Q: What does DFT-r2SCAN give for a Zn atom (neighbours O at 1.91, 1.99 and 2.03 Å; H at 1.69 Å; nearest metal In at 3.05 Å; 1.69 Å from the defect) at an O vacancy holding two H (charge +2; as one H on metal and a hydroxyl; the missing O was bonded to 1 In, 1 Ga and 2 Zn; nearest metals Ga at 1.8 Å, Zn at 2.1 Å, In at 2.3 Å, Zn at 2.5 Å and Zn at 3.3 Å) in InGaZnO₄ (amorphous, quench rate = 270 K/ps) (remark: such values missed their lab check; a learned potential made the glass)?
A: The quadrupole coupling C_Q of ⁶⁷Zn is -20.3 MHz and the field-gradient asymmetry η is 0.60.